Computed values

[MACE-MPA-0 (machine-learned potential)] Mg3Cd4HgS8 in Pm: atomic volume = 25.2 Å3/atom